CuF2O2Sr2 (I4/mmm), T = 600 K / DFT-r2SCAN / lattice thermal conductivity along the a axis: 4.0 W/m-K / lattice thermal conductivity along [010]: 4.0 W/m-K / κ_lat (c axis): 2.4 W/m-K
γ-manganese tetraphosphide / DFT-r2SCAN / single-crystal elastic constant C11: 343 GPa / single-crystal elastic constant C12: 84.5 GPa / single-crystal elastic constant C13: 39.2 GPa / single-crystal elastic constant C22: 315 GPa / single-crystal elastic constant C23: 40.7 GPa / single-crystal elastic constant C33: 316 GPa